First-principles data

When CaLuThB3N6 (#2) is calculated with r²SCAN, the K_0 is 157 GPa.
We ran r²SCAN on LaRhSiO (#129) and found that its K_0 is 99 GPa.
We ran r²SCAN on KBeAs (#12) and found that its K_0 is 28 GPa.
When W7ReC8 (#187) is calculated with r²SCAN, the K_0 is 411 GPa.
We ran r²SCAN on Hf2ZrO3 (#189) and found that its K_0 is 218 GPa.
When BiMgZnInO6 (#146) is calculated with r²SCAN, the K_0 is 156 GPa.
We ran r²SCAN on TaV2Al (Fm-3m) and found that its K_0 is 153 GPa.
We ran r²SCAN on Ti4GaC5 (#156) and found that its K_0 is 230 GPa.
We ran r²SCAN on ZrWNi6 (#187) and found that its K_0 is 228 GPa.
When ordered Ge0.2Si0.8C (#36) is calculated with r2SCAN+rVV10, the K_0 is 223 GPa.
When ZrTa2GaC2 (#194) is calculated with r²SCAN, the K_0 is 213 GPa.
We ran r²SCAN on ThIn3 (Pm-3m) and found that its K_0 is 72 GPa.
We ran r²SCAN on CsCl-type nickel monoaluminide and found that its K_0 is 178 GPa. In the lab, it shows a bulk modulus of 166 GPa.
We ran r²SCAN on Ta3WCN3 (#25) and found that its K_0 is 370 GPa.
When Ta3CN2 (#189) is calculated with r²SCAN, the K_0 is 339 GPa.